Calculated properties

Ti6PdBi2 [P-62m, no. 189] by DFT (r2SCAN) -> abs(CQ) for Bi 152 MHz, highest NQR transition frequency for Bi 25.3 MHz
SrMg9In3 [C2/m, no. 12] by DFT (r2SCAN) -> number of electrons outside the atoms per formula unit 0.72
Y3Fe8Co [R-3m, no. 166] by DFT (r2SCAN) -> elastic stiffness C11 182 GPa, elastic stiffness C12 70.4 GPa, elastic stiffness C13 77.1 GPa, elastic stiffness C33 220 GPa, elastic stiffness C44 53.3 GPa, elastic stiffness C14 6.6 GPa
ordered Ta0.5Nb0.5W3 [Cmmm, no. 65] by DFT (r2SCAN) -> elastic stiffness C11 492 GPa, elastic stiffness C12 183 GPa, elastic stiffness C13 184 GPa, elastic stiffness C22 453 GPa, elastic stiffness C23 225 GPa, elastic stiffness C33 450 GPa
Mg2Ir5AlSi2 [P4/mbm, no. 127] by DFT (r2SCAN) -> Mg-site Vzz 0.96 ×10²¹ V/m², Mg quadrupolar asymmetry parameter ηQ 0.63, abs(CQ) for Mg 4.62 MHz, highest NQR transition frequency for Mg 1.30 MHz, Al-site Vzz 0.72 ×10²¹ V/m², Al quadrupolar asymmetry parameter ηQ 0.00
La3SbN [P4/mbm, no. 127] by r²SCAN+rVV10 -> mean atomic volume 26 Å^3/atom
RbLaF4 [Pnma] by DFT (r2SCAN) -> abs(CQ) for La 24.3 MHz, highest NQR transition frequency for La 5.18 MHz
Cs4CaNi3F12 [R-3m, no. 166] by r²SCAN+U -> ΔE to next VB (same spin) 0.00 eV, energy spacing ΔE between the α- and β-spin valence-band tops 0.17 eV